First-principles data

[r²SCAN+rVV10] hydrogenated amorphous silicon carbonitride (SiCN:H) with 39% H (modelled as Si36N22C28H54), reaction Si-C + HCl → Si-Cl + H-C of one molecule with one Si-C bond, at one 1.85 Å bond picked as typical, with the attacked Si bonded to 1 H, 1 N and 2 C, and the leaving C to 1 H and 3 Si at angles of 106°, 110° and 116° to the bond, at the transition state (remark: the glass is a bond-switching model; the highest of 2 saddles): distance from the attacked Si to the leaving C = 2.13 Å, distance from the attacked Si to the molecule's Cl = 2.55 Å, distance from the molecule's Cl to the transferred H = 2.48 Å, distance from the leaving C to the transferred H = 1.15 Å